optB88-vdW//rev-vdW-DF2 run on B6O (No. 166) (remark: not checked against measurements) finished: harmonic free energy of formation at 200 °C (from α-boron and O2 gas at 1 bar) = -0.678 eV/atom, harmonic free energy of formation at 300 °C (from α-boron and O2 gas at 1 bar) = -0.663 eV/atom, harmonic free energy of formation at 400 °C (from α-boron and O2 gas at 1 bar) = -0.648 eV/atom
RPBE run on aluminum nitride (AlN) (No. 186), wurtzite phase, under uniaxial tensile stress in the [10-11] direction finished: true tensile stress (at 15% tensile strain) = 35.7 GPa, true tensile stress (at 17.5% tensile strain) = 38.8 GPa, true tensile stress (at 19% tensile strain) = 39.3 GPa, true tensile stress (at 19.7% tensile strain) = 39.3 GPa, true tensile stress (at 20% tensile strain) = 39.1 GPa, true tensile stress (at 20.6% tensile strain) = 38.4 GPa
ωB97M-V//ωB97X-D3(BJ) run on the gas-phase dissociation InMe(OMe)⁻ → In(OMe) + CH3⁻ (remark: not checked against measurements) finished: dissociation energy at 0 K = 2.34 eV
PBEsol + Boltzmann transport with a constant mean free path run on zirconium copper antimonide (Zr5CuSb3) (No. 193), r2SCAN-relaxed structure (remark: the same calculation in r2SCAN missed its lab check; so anisotropic that a polycrystal's value can lie far from the mean) finished: ordinary weak-field Hall coefficient at 295 K (negative if electron-like) (field along a) = 4.18 ×10⁻¹⁰ m³/C, ordinary weak-field Hall coefficient at 295 K (negative if electron-like) (field along c) = -22.4 ×10⁻¹⁰ m³/C, ordinary weak-field Hall coefficient at 295 K (negative if electron-like) (averaged over directions) = -4.67 ×10⁻¹⁰ m³/C
r²SCAN ΔSCF on r²SCAN+rVV10 geometries run on RuAl(110) (clean surface), O atom (bonded to C, and to Ru of the surface; one of 3 alike) of intact adsorbed dicobalt hexacarbonyl tert-butylacetylene, surface concentration Γ = 1.00 nm⁻² (remark: its lab check passed, but had no case like this; at best metastable, as a reacted form is lower) finished: core-level O 1s binding energy (from the Fermi level, calibrated to one measured line) = 530.86 eV
r²SCAN+rVV10 run on a shorted capacitor of wurtzite Ga0.67Sc0.33N (0001) between N-ended WN(0001) electrodes, 8 cation planes thick, ordered alloy with zigzag chains of the rarer cation, NiAs-type WN strained to fit the film, abrupt single-domain model (remark: not checked against measurements; an electrode reconstructed) finished: out-of-plane zero-field polarization of the structure in the film's middle (counted from the layered hexagonal structure) = 112.4 μC/cm², electric displacement field in the film's middle = 110.9 μC/cm², out-of-plane strain in the film's middle (relative to the bulk at the same in-plane lattice) = -0.1 %
PBE0-D3(BJ) run on gaseous RuBr2 (remark: spin-orbit coupling is treated only roughly) finished: dipole moment = 0.00 D, HOMO energy = -7.87 eV, theoretical HOMO-LUMO gap = 3.74 eV, zero-point energy = 3.8 kJ/mol, standard entropy at 298 K = 312 J/(mol K), harmonic wavenumber of the strongest infrared band = 326 cm-1
scalar-relativistic r²SCAN run on an isolated pair of neutral Co and La atoms, lowest electronic state found, the interaction energy over the bare nuclei's repulsion (remark: not checked against measurements) finished: screening function (0.3 Å apart) = 0.125, screening function (0.35 Å apart) = 0.0974, screening function (0.4 Å apart) = 0.0779, screening function (0.45 Å apart) = 0.0617, screening function (0.5 Å apart) = 0.0488, screening function (0.6 Å apart) = 0.0317
rev-vdW-DF2 run on BH3* on Mo(111) finished: shortest bond from adsorbate B to surface Mo = 2.33 Å, shortest bond from adsorbate H to surface Mo = 1.95 Å, B-H bond length within the adsorbate = 1.31 Å
r²SCAN ΔSCF run on amorphous InGaZnO4 (a-InGaZnO4), Zn atom (neighbours O at 1.89, 1.91, 1.99 and 2.14 Å; nearest metal Zn at 2.83 Å; 2.48 Å from the defect) at an O vacancy (charge +2; the missing O was bonded to 1 In and 2 Zn; nearest metals In at 2.2 Å, Zn at 2.4 Å, Zn at 2.5 Å, Ga at 2.7 Å and Ga at 2.8 Å) (remark: not checked against measurements; a learned potential made the glass; without the cell's charged background, about 0.2 eV higher per unit of positive charge) finished: core-level Zn 2p binding-energy shift (relative to its element's mean in the defect-free film) = 0.31 eV
r2SCAN run on C interstitial near the SiO2/4H-SiC(1-100) interface, 0.1 Å into the amorphous SiO2 from interface 1, bonded to 1 C + 1 O + 1 Si at charge +2, bonded to 1 C + 3 Si at charge -2, Fermi level at the VBM of 4H-SiC, against graphite (remark: one site in one model; not checked against measurements) finished: formation energy (charge +2) = 2.40 eV, formation energy (charge +1) = 2.78 eV, formation energy (charge -1) = 5.73 eV, formation energy (charge -2) = 8.73 eV
harmonic transition-state theory on rev-vdW-DF2 run on reaction Al(iPr-amd)(CH3)* → Al(CH3)* + iPr-amd* on Cu(111), iPr-amd: N,N'-diisopropylacetamidinate (remark: this method missed its lab check on barriers; the saddle has no imaginary mode on a rigid slab) finished: log10 of the forward rate constant in s⁻¹ (200 °C) = -1.4, log10 of the forward rate constant in s⁻¹ (300 °C) = 1.0, log10 of the forward rate constant in s⁻¹ (400 °C) = 2.6, log10 of the backward rate constant in s⁻¹ (300 °C, per site at unit coverages) = 9.7